Simulation summary

compound  space group  system  method  remark  result  experiment
bismuth arsenide  R3m  -  RPBE+D3  doubtful: so small a gap may close between the k-points  calculated Eg 0.02 eV  -
α-Zr  P63/mmc  (10-10) surface, 5.5 Å film  GGA-PBE  doubtful: it includes the strain energy of another functional's geometry  specific surface energy 1.69 J/m2  Zr (α (hcp), P63/mmc): mean surface energy 1.9 J/m²
Mo3PtTe5Se3  Pm  -  rVV10  -  mean nearest-neighbour (NN) distance of tellurium for a coordination number of 3 2.791 Å; mean nearest-neighbour (NN) distance of selenium for a coordination number of 3 2.596 Å  -
rhombohedral antimony  -  neutral interstitial N atom (N_i), cell size N_atoms = 32  GGA-PBE  -  largest host-atom relaxation distance 0.743 Å  -
ordered Mg0.5Cd0.25Hg0.25Te  Cm  (010)-oriented surface, 4.7 Å thick film  GGA-PBE  -  average distance from each atom to its closest neighbor 2.763 Å; height difference between the highest and lowest nuclei in the film 2.936 Å; shortest interatomic distance 2.740 Å  -
α-AgF2  Pbca  sheet, 1 layer  PBE+D3(BJ)  -  average distance from each atom to its closest neighbor 2.101 Å; thickness d from the bottommost to the topmost atom 1.836 Å; cell length a 3.950 Å; cell length b 5.981 Å  -
MgPb4SnSe5S  Pm  -  GGA-PBE  -  E_form -0.63 eV per atom  -
Fe6Mn  C2/m  -  CHGNet 0.3.0 (machine-learned potential)  -  average volume per atom 10.4 A^3/atom  -
Al6Ag2ZnNb4Si3  Pmm2  -  GGA-PBEsol  -  average volume per atom 15.5 A^3/atom  -
delta-titanium hydride  Fm-3m  (111)-oriented surface, 10.2 Å thick film  GGA-PBEsol  doubtful: it includes the strain energy of another functional's geometry  specific surface energy 1.61 J/m2  -
VTiC2  R-3m  (10-10)-oriented surface, 3.5 Å thick film  PET-OMat-S (machine-learned potential)  -  specific surface energy 2.77 J/m2  -
Co4RuSi10  C2/m  -  LDA  -  D(E) averaged from about 0.4 eV below to about 0.4 eV above EF 0.425 states/eV per atom  -